cubic Y2O3, Ca atom occupying an Y lattice site, charge 0, spin 1/2, on the Y site with 6 O at a mean 2.28 Å, about C1 symmetry, nucleus: Ca with 6 O at 2.29 to 2.52 Å, part of the defect, 2.52 Å from the atom with the most spin / PBEsol on HSE06 geometries (remark: a lower, rearranged state exists; the isotropic part lacks core polarization) / isotropic ⁴³Ca hyperfine coupling a: 1.18 MHz / axial ⁴³Ca hyperfine coupling b (A∥ = a + 2b): -0.50 MHz